DFT results

At the HISS level, Mg on Si's site next to interstitial Li in α-quartz SiO2 in P3221 (net spin 1 μB at charge 0 and 0 μB at charge -1) (remark: the carrier changes its orbital on the way; such barriers missed their lab check, and real ones can be far lower) shows a Marcus capture barrier (hole capture at charge -1) of 0.22 eV. According to LAK on r2SCAN geometries, Zn2SnO4 (P4122) doped with Al on 3.12% of the Zn sites (7.7×10²⁰ cm⁻³) (ordered array of neutral impurities, 6 nearest-neighbor O, pure host's r2SCAN lattice, spin-orbit coupling neglected) (remark: the same calculation in HSE06 missed its lab check) has a rise of the absorption edge (undoped host with as many electrons in rigid bands) of 0.942 eV, an optical effective mass (undoped host with as many electrons in rigid bands) of 0.400 m_e and a unscreened plasma energy (undoped host with as many electrons in rigid bands) of 1.63 eV. According to ωB97M-V/SMD//B3LYP-D4, the second intermediate in the aqueous cleavage of the Si-Ge bond of SiH2-Ge on an edge of a ten-atom cage cut from silicon and capped with H, as on a (100) face, with Si elsewhere (a cluster model of SiGe) by HF (3 further explicit waters, etchant at 1 mol/L, associative path; at this point: with the bond broken and a new group on the center) has a Si-Ge Wiberg bond order (bond to the leaving group) of 0.07, an intrinsic atomic orbital charge on the central Si of 0.89 e, an intrinsic atomic orbital charge on the leaving Ge of -0.39 e and a Si-F Wiberg bond order (new bond) of 0.55. According to r2SCAN, an In atom (bonded to 6 O; 3.84 Å from the defect) at an O vacancy holding one H (charge +1; as H on metal; the missing O was bonded to 4 In; nearest metals In at 2.1 Å, In at 2.2 Å, In at 2.3 Å, In at 2.8 Å and In at 3.8 Å) in amorphous In-Ga-Zn oxide (In:Ga:Zn = 4:1:1) (remark: not checked against measurements; a learned potential made the glass; without the cell's charged background, about 0.2 eV higher per unit of positive charge; with the core hole its sign may differ) has an initial-state In 1s binding-energy shift (relative to its element's mean in the defect-free film) of -0.13 eV and an initial-state In 1s binding-energy shift (relative to the same atom without the defect) of 0.14 eV. According to LAK on r2SCAN geometries, a Ga atom (bonded to 6 O; 3.82 Å from the defect) at an O vacancy holding one H (charge +1; as H on metal; the missing O was bonded to 3 Ga; nearest metals Ga at 1.7 Å, Ga at 1.9 Å, Ga at 2.8 Å, Ga at 2.9 Å and Ga at 3.2 Å) in amorphous Ga2O3 (a-Ga2O3) (remark: such values missed their lab check; a learned potential made the glass) has a quadrupole coupling C_Q of ⁷¹Ga of 21.4 MHz. At the r2SCAN level, rhenium replacing silicon at the Frank partial dislocation bordering an inserted extra plane in Si in Fd-3m, cubic (Burgers vector 1/3⟨111⟩, line along ⟨110⟩, fault plane (111), core structure: 5/7 ring, with every atom fourfold, one defect per 15.4 Å of line) shows a distance from Re to its nearest atom (at the core, charge -1) of 2.30 Å, a Löwdin charge of Re (at the core, charge -1) of 0.07 e, a distance of its best site from the core's centre (charge -1) of 0.7 Å and an excess Voronoi volume of its best site in the clean core (charge -1) of -2.9 %. At the HSE06 level, Ir on the Hf site in monoclinic HfO2 (charge -2, spin 1/2, about C1 symmetry, nucleus: O with 1 Ir at 1.93 Å and 2 Hf at 2.01 to 2.12 Å, 1.93 Å from the atom with the most spin) (remark: this charge is never the stable one) shows an isotropic ¹⁷O hyperfine coupling a of -3.54 MHz, an axial ¹⁷O hyperfine coupling b (A∥ = a + 2b) of -15.1 MHz, a quadrupole coupling eQVzz/h of ¹⁷O of -3.49 MHz, a field-gradient asymmetry η of 0.49, a net spin on the atom (in its Voronoi cell) of 0.091 electrons and a net s spin on the atom (in its PAW sphere) of 0.001 electrons. According to r2SCAN+rVV10//rev-vdW-DF2, the splitting of adsorbed O2 into 2 adsorbed oxygen atoms on the iridium (211) surface carrying 1.8 CH2CHCH2 species per square nanometer (supercell area of 1.09 nm²) (remark: the same calculation in rev-vdW-DF2 missed its lab check on clean surfaces' barriers; no saddle was found on the path) has an energy of the proposed path's top above the adsorbed reactant of 0.00 eV and an energy of the proposed path's top above the separately adsorbed products of 2.58 eV. According to PBE0-D3(BJ)/SMD//B3LYP-D4 with no outer waters, the aqueous conversion of [Cu(C5HF6O2)(H2O)4]⁺ (octahedral, doublet, ligand bound by 2 carbonyl O) to [Cu(C5HF6O2)(H2O)2]⁺ (square planar, doublet, ligand bound by 2 carbonyl O) (balanced by liquid water; ligand, in any protonation state: hexafluoroacetylacetonate) (remark: not checked against measurements) has a standard Gibbs energy change at 25 °C of 10.4 kJ/mol. According to DD-PBE0 on HSE06 geometries, the complex formed by Si on the Ga site and Mn on the Ga site in α-GaN (charge +1, spin 2, about Cs symmetry, nucleus: Mn with 4 N at 1.94 to 2.09 Å, part of the defect and with the most spin) (remark: not checked against measurements) has a quadrupole coupling eQVzz/h of ⁵⁵Mn of 46.4 MHz. According to LAK ΔSCF on r2SCAN geometries, an O atom (of a hydroxyl; neighbours Ga at 1.87 Å (which has 5 O), Ga at 1.98 Å (5 O); H at 0.980 Å; 0.98 Å from the defect) at interstitial H (charge +1; as a hydroxyl; nearest metals Ga at 2.4 Å, Zn at 2.5 Å, Ga at 2.6 Å, Ga at 3.0 Å and Ga at 3.1 Å) in amorphous Ga-Zn mixed oxide with a molar Ga-to-Zn ratio of 2:1 (remark: a learned potential made the glass; without the cell's charged background, about 0.2 eV higher per unit of positive charge) has a core-level O 1s binding-energy shift (relative to its element's mean in the defect-free film) of 1.48 eV. According to PBE0-D3(BJ) on r2SCAN+rVV10 geometries, one NH3 molecule in non-crystalline Si4O5N2 (at one cell's bottleneck, in a ring of 8 Si, 3 N and 5 O atoms, centred 2.03 Å from the nearest atom of the undisturbed glass, closest contact H to O 1.94 Å) (remark: not checked against measurements; a learned potential made the glass; a lower path may be missing) has a barrier to permeation (highest point of the easiest path through the glass, relative to the free gas) of 1.47 eV and a barrier to diffusion (highest point of the easiest path through the glass, relative to the lowest site) of 2.31 eV. At the r2SCAN+rVV10 with HSE06 band edges level, Ga on the Mo site in alpha-MoTe2 (remark: not converged with the cell's size; a charge may not be stable; this method missed its lab check) shows a transition level above valence band (+1/0) of 0.41 eV and a transition level below conduction band (+1/0) of 0.78 eV. At the HSE06 ΔSCF on r2SCAN+rVV10 geometries level, a surface O atom (bonded to Si, and to Zr of the adsorbate; level with the adsorbate-free surface's top heavy atom) beside reacted Zr(NMe2)4 (turned into C8H25N4Zr (with H from the slab, on O)) on Si0.5Ge0.5(100), with OH on each dimer's Si and H on its Ge, on alternate sides of the row (coverage 0.82 per nm²) (remark: its lab check passed, but had no case like this; one random arrangement of the alloy; other products may be lower) shows a core-level O 1s binding energy (from the vacuum level of the adsorbate-free surface, calibrated to one measured line) of 534.59 eV. According to HSE06 on r2SCAN geometries, an O atom (bonded to 1 In and 3 Zn; to 2 In and 2 Zn without the defect; 3.69 Å from the defect) at interstitial H (charge -1; as a hydroxyl; nearest metals Zn at 2.7 Å, In at 2.7 Å, Zn at 2.8 Å, Zn at 3.1 Å and Zn at 3.1 Å) in amorphous In-Zn oxide (In:Zn = 1:2) (remark: such values missed their lab check; a learned potential made the glass; it may ionize in a larger cell; metals trap two of the electrons, and in HSE06 such forms are almost never as stable as charge +1; includes a lasting rearrangement of the glass) has a quadrupole coupling C_Q of ¹⁷O of -2.35 MHz. According to r2SCAN on HSE06 geometries, the complex formed by a native N interstitial and Zr on the Al site in wurtzite AlN (charge +1, spin 1/2, about C1 symmetry, nucleus: N with 1 N at 1.34 Å, 2 Al at 1.87 to 1.91 Å and 1 Zr at 2.16 Å, part of the defect, 1.34 Å from the atom with the most spin) (remark: the sign means little, as η is near 1) has a quadrupole coupling eQVzz/h of ¹⁴N of -3.04 MHz. At the optB88-vdW//rev-vdW-DF2 level, RuHCl(CO)3* + H* -> RuCl(CO)3* + H2* on Al/Ru-terminated RuAl (110) (remark: the same calculation in rev-vdW-DF2 missed its lab check; only an estimate, as no saddle converged) shows an activation barrier from the separately adsorbed reactants of 1.28 eV. At the r2SCAN on HSE06 geometries level, a substitutional Cu dopant in diamond-cubic Ge (at the measured lattice, charge -2, spin 1/2, about Cs symmetry, nucleus: Ge with 1 Cu at 2.30 Å and 3 Ge at 2.43 to 2.47 Å, 3.73 Å from the atom with the most spin, mean of 2 alike) (remark: probably depends on the cell's size; sensitive to the k-mesh) shows a net spin on the atom (in its Voronoi cell) of 0.040 electrons. According to ωB97M-V//ωB97X-D3(BJ), the product complex of the gas-phase abstraction Ru(cod)(CO)3 + O → Ru(cyclo[CH2CH2CHCHCH2CHCHCH])(CO)3 + OH (triplet; cod: 1,5-cyclooctadiene) (remark: not checked against measurements) has an enthalpy at 298 K relative to the separated reactants of -201.3 kJ/mol. According to r2SCAN + T-matrix and Boltzmann transport, P on the Be site in α-BeO (charge state +1, free-carrier scattering neglected, defect concentration 1 × 10²⁰ cm⁻³, directionally averaged) (remark: this method missed its lab check on dopants that give free carriers; the defect's scattering is probably a little low) has a reduction of the lattice thermal conductivity at 300 K of 68 % and an added thermal resistivity at 300 K of 5.9 m K/kW. At the HSE06 on r2SCAN geometries level, an O atom (bonded to 3 In and 1 Zn; 2.28 Å from the defect) at an O vacancy (charge +2; the missing O was bonded to 2 In and 2 Zn; nearest metals Zn at 1.8 Å, In at 2.6 Å, Zn at 2.6 Å, In at 2.7 Å and In at 3.4 Å) in amorphous 2:1:3 indium-gallium-zinc oxide (remark: such values missed their lab check; a learned potential made the glass; includes a lasting rearrangement of the glass) shows a quadrupole coupling C_Q of ¹⁷O of 2.12 MHz. According to r2SCAN, Zn diffusion along the Si-terminated 3C-SiC(111)/Cu(111) coincidence interface (13:9 coincidence cell, rotation angle 13.9°, SiC strained by -1.4% and -1.4%) (remark: this method missed its lab check; an idealized interface) has an energy of the substitutional Zn above the most stable state of Zn there of 0.00 eV and an energy of the pair of substitutional Zn and a vacancy on Cu sites above the most stable state of Zn there of 0.89 eV. At the r2SCAN level, an In atom (neighbours O at 2.08, 2.11, 2.17, 2.28, 2.31 and 2.44 Å; nearest metal Zn at 3.14 Å) in amorphous 1:4:1 indium-gallium-zinc oxide (quenched structure 7, no defects) (remark: not checked against measurements; a learned potential made the glass) shows an initial-state In 1s binding-energy shift (relative to its element's mean in the defect-free film) of 0.07 eV. According to rev-vdW-DF2, OH adsorbed on Ni-terminated δ-Ni2Si(100) (axes b < a < c) precovered with 15.3 Si per nm² (1.05 nm² cell) has a shortest bond from adsorbate O to surface Si of 1.69 Å and a O-H bond length within the adsorbate of 0.97 Å. According to ωB97M-V/SMD//B3LYP-D4, the second transition state in the aqueous cleavage of the Si-O bond of Si(OH)3-OPO(OH)2 (a cluster model of phosphosilicate glass) by water (helped by NH3) (3 further explicit waters, etchant at 1 mol/L, associative path; at this point: Si-O breaks) has a Si-O Wiberg bond order (bond to the leaving group) of 0.20, an intrinsic atomic orbital charge on the central Si of 1.91 e and an intrinsic atomic orbital charge on the leaving O of -1.01 e. At the r2SCAN level, a Zn atom (with a share of the trapped electrons; neighbours O at 1.97, 2.01 and 2.16 Å; nearest metal In at 2.71 Å; 1.57 Å from the defect) at an O vacancy (charge 0; the missing O was bonded to 3 In and 1 Zn; nearest metals Zn at 1.6 Å, In at 2.1 Å, In at 2.3 Å, In at 2.8 Å and In at 2.9 Å) in amorphous 5:1:6 indium-gallium-zinc oxide (remark: such values missed their lab check; a learned potential made the glass) shows a quadrupole coupling C_Q of ⁶⁷Zn of 19.0 MHz and a field-gradient asymmetry η of 0.72. At the PBE0-D3(BJ)//ωB97X-D3(BJ) level, the gas-phase protolysis Nb((CH3)3CN)(N(CH3)2)3 + CH3CH(CH3)OH → Nb(CH3CH(CH3)O)((CH3)3CN)(N(CH3)2)2 + HN(CH3)2 (remark: the same calculation in ωB97M-V missed its lab check on transition metals' reaction enthalpies) shows a reaction enthalpy at 298 K of -61.9 kJ/mol. At the r2SCAN+rVV10 on rescaled r2SCAN geometries level, Br(i) migration in TiSi in Pnma, orthorhombic (in its equilibrium configuration Br kicks out a host Si atom and occupies its site) (remark: not checked against measurements; the lowest interstitial has a host atom off its site, which may take a high barrier to reach; in the undisturbed crystal it would dissolve less, bind to vacancies more strongly and perhaps move faster; the small cell strains the interstitial, raising its energy; the small cell strains the saddle, raising its energy; reaching this path from the most stable site may cost more) shows a migration barrier for diffusion along [010] (without zero-point energy) of 1.51 eV and a migration barrier for diffusion along [010] (with zero-point energy from r2SCAN) of 1.51 eV. At the HSE06 level, Cu on Si's site near the interface of pseudomorphic Si0.75Ge0.25 on Si(001) (Si side of interface 1, 2.0 Å in, site bound to 4 Si) (remark: one site in one model) shows a transition level above valence band of Si (-1/-2) of 0.95 eV and a transition level below conduction band of Si (-1/-2) of 0.18 eV. According to r2SCAN, an O atom (bonded to 1 In and 3 Zn; to 1 In and 2 Zn without the defect; 3.21 Å from the defect) at two interstitial H from a split H2 (charge 0; as one H on metal and a hydroxyl; the metals nearest to either H are Zn at 1.6 Å, Zn at 1.7 Å, In at 2.6 Å, Zn at 2.6 Å and In at 2.6 Å) in amorphous In-Zn oxide (In:Zn = 2:1) (remark: not checked against measurements; a learned potential made the glass; with the core hole its sign may differ) has an initial-state O 1s binding-energy shift (relative to its element's mean in the defect-free film) of 0.29 eV and an initial-state O 1s binding-energy shift (relative to the same atom without the defect) of 0.23 eV. At the r2SCAN level, the complex formed by a Si-on-Hf antisite and N on the O site in HfSiO4 in I41/amd, tetragonal (q = -1) (remark: such values missed their lab check) shows an initial-state O 1s binding-energy shift from the perfect crystal (one atom 1.9 Å from the defect's centre) of 0.53 eV, an initial-state O 1s binding-energy shift from the perfect crystal (mean over 2 atoms 2.1 Å from the defect's centre) of 0.18 eV, an initial-state O 1s binding-energy shift from the perfect crystal (mean over 2 atoms 2.9 Å from the defect's centre, the lower in value of 2 sorts there) of -1.22 eV, an initial-state O 1s binding-energy shift from the perfect crystal (one atom 2.9 Å from the defect's centre, the higher in value of 2 sorts there) of -0.02 eV, an initial-state O 1s binding-energy shift from the perfect crystal (mean over 2 atoms 3.2 Å from the defect's centre) of -0.31 eV and an initial-state O 1s binding-energy shift from the perfect crystal (one atom 3.3 Å from the defect's centre, the lower in value of 2 sorts there) of -1.17 eV. According to LAK on r2SCAN geometries, a Ga atom (with a share of the trapped electrons; neighbours O at 1.89 and 1.96 Å; H at 1.64 Å; nearest metal Ga at 2.49 Å; 1.23 Å from the defect) at an O vacancy holding one H (charge -1; as H on metal; the missing O was bonded to 2 Ga and 1 Zn; nearest metals Ga at 1.2 Å, Ga at 1.8 Å, Zn at 2.1 Å, Ga at 3.4 Å and Ga at 3.7 Å) in amorphous Ga-Zn mixed oxide with a molar Ga-to-Zn ratio of 1:1 (remark: such values missed their lab check; a learned potential made the glass; metals trap two of the electrons) has a quadrupole coupling C_Q of ⁷¹Ga of 19.8 MHz and a field-gradient asymmetry η of 0.78.